According to DFT (r2SCAN), a Ga atom (bonded to 4 O; 3.96 Å from the defect) at interstitial H (charge -1; as H on metal; nearest metals In at 1.8 Å, In at 1.9 Å, Zn at 2.6 Å, Ga at 2.8 Å and In at 3.4 Å) in InGaZnO4 in a low-density amorphous state at 5.24 g/cm³ (remark: such values missed their lab check; a learned potential made the glass; usually not the lowest form at this charge; includes a lasting rearrangement of the glass; the sign means little, as η is near 1) has a C_Q(⁷¹Ga) of -14.7 MHz and a ηQ of 0.96. According to HSE06 on r²SCAN geometries, a Ga atom (bonded to 4 O; 3.99 Å from the defect) at an O vacancy holding two H (charge +2; as one H on metal and a hydroxyl; the missing O was bonded to 4 Ga; nearest metals Ga at 1.8 Å, Ga at 2.1 Å, Ga at 2.2 Å, Ga at 2.4 Å and Ga at 3.3 Å) in amorphous-phase Ga2O3 (remark: such values missed their lab check; a learned potential made the glass) has a C_Q(⁷¹Ga) of -3.9 MHz. At the HSE06 on r²SCAN geometries level, a Ga atom (bonded to 4 O; 3.50 Å from the defect) at an O vacancy holding one H (charge -1; as H on metal; the missing O was bonded to 1 In and 2 Ga; nearest metals Ga at 1.9 Å, Ga at 2.1 Å, In at 2.2 Å, In at 3.5 Å and Ga at 3.7 Å) in amorphous ternary oxide containing indium and gallium in a mole ratio of 1 to 1 (remark: such values missed their lab check; a learned potential made the glass; metals trap two of the electrons, and in HSE06 such forms are almost never as stable as charge +1) shows a C_Q(⁷¹Ga) of 25.1 MHz.